Simulation summary

HfRuCo4 in F-43m; mBEEF; net spin moment: 1.21 μ_B/atom
CrAl2, (001)-oriented film, thickness of about 12 Å, with substitution of the outermost Al by Ga; PBEsol; net spin moment: 0.84 μ_B/atom